DFT (r2SCAN) run on Ir₃Mg (Imm2, orthorhombic) finished: g(E_F) = 0.43 per eV per atom
r2SCAN+rVV10 run on Ag₃MnSe₄Tl (P4̄3m, cubic) finished: mean atomic volume = 27 Å^3/atom
hybrid DFT (HSE06) run on cobalt(II) orthoborate (P2₁2₁2, orthorhombic) finished: computed VBM–CBM gap = 4.2 eV
r2SCAN+rVV10 run on AsFr₂I₆Rb (Fm3̄m, cubic) finished: number of electrons in occupied 4p states per Rb atom = 6.0, mean energy of the filled rubidium 4p states measured from the valence band edge = -9.98 eV, number of electrons in occupied 4s states per As atom = 2.0, mean energy of the filled arsenic 4s states measured from the valence band edge = -9.74 eV, number of electrons in occupied 4p states per As atom = 2.6, number of electrons in occupied 5p states per I atom = 5.5
DFT (r2SCAN) run on F₅TlZn₂ (Cmcm, orthorhombic) finished: a-axis hole effective mass = 1.5 m_0, m_h* (∥ c) = 4.1 m_0, b-axis hole effective mass = 14 m_0
DFT (r2SCAN) run on Al₄MgRu (Pmma, orthorhombic) finished: main component V_zz of the EFG tensor at Mg = -1.59 ×10²¹ V/m², η_Q(Mg) = 0.10, size of the Mg NMR quadrupolar coupling C_Q = 7.66 MHz, Mg NQR frequency ν_NQR (highest line) = 2.29 MHz, main component V_zz of the EFG tensor at Ru = 4.23 ×10²¹ V/m², η_Q(Ru) = 0.13
r2SCAN+U run on CoCs₂LiO₄ (Fddd, orthorhombic) finished: mean Bader effective charge Q_B of Cs = 0.88 e, mean Bader effective charge Q_B of Li = 0.88 e, mean Bader effective charge Q_B of Co = 1.66 e, mean Bader effective charge Q_B of O = -1.07 e
DFT (r2SCAN) run on Nb5Sn2Ge (I4/mcm) finished: formation energy = -0.3 eV atom⁻¹
DFT (r2SCAN) run on Ca₂Ge₃Ir₄Zr (P4̄m2, tetragonal) finished: position of the reflectivity dip = 510 nm, reflectance at the dip = 39 %
r2SCAN+rVV10 run on Rb2Na3CuAs2 (P63/mmc) finished: number of electrons in occupied 4p states per Rb atom = 6.0, mean energy of the filled rubidium 4p states measured from the valence band edge = -12.40 eV, number of electrons in occupied 3d states per Cu atom = 9.8, mean energy of the filled copper 3d states measured from the valence band edge = -2.39 eV, number of electrons in occupied 4s states per As atom = 1.8, mean energy of the filled arsenic 4s states measured from the valence band edge = -9.64 eV
DFT (r2SCAN) run on GdNi₂Si₂ (I4/mmm, tetragonal) finished: mean atomic volume = 15 Å^3/atom
r2SCAN shifted to the HSE06 gap with spin–orbit coupling run on CsO₆TaU (Imma, orthorhombic) finished: refractive index at 589 nm for light polarized along a = 2.08, refractive index n_b at 589 nm = 2.06, refractive index along the c axis at 589 nm = 2.05
r2SCAN+rVV10 run on BiMg₃Sb (P1̄, triclinic) finished: modulus of rigidity (G) = 12.3 GPa, elastic modulus (E) = 32.9 GPa, transverse contraction ratio = 0.34, crystal density = 4.44 g/cm^3, incompressibility K = 32.4 GPa, universal elastic anisotropy (A_U) = 5.1
r2SCAN+rVV10 run on Ag₂Cl₆Hg (P2₁/c, monoclinic) finished: number of electrons in occupied 4d states per Ag atom = 9.5, mean energy of the filled silver 4d states measured from the valence band edge = -3.31 eV, number of electrons in occupied 5d states per Hg atom = 10, mean energy of the filled mercury 5d states measured from the valence band edge = -5.65 eV, number of electrons in occupied 3p states per Cl atom = 5.5, mean energy of the filled chlorine 3p states measured from the valence band edge = -2.36 eV
DFT (r2SCAN) run on In₄Ni₁₅V (P4/mmm, tetragonal) finished: main component V_zz of the EFG tensor at V = 0.76 ×10²¹ V/m², η_Q(V) = 0.00, size of the V NMR quadrupolar coupling C_Q = 0.952 MHz, V NQR frequency ν_NQR (highest line) = 0.204 MHz
DFT (r2SCAN) run on Sc3MgPd4 (R-3m) finished: shortest Sc–Pd bond length = 2.77 angstrom, shortest Mg–Pd bond length = 2.85 angstrom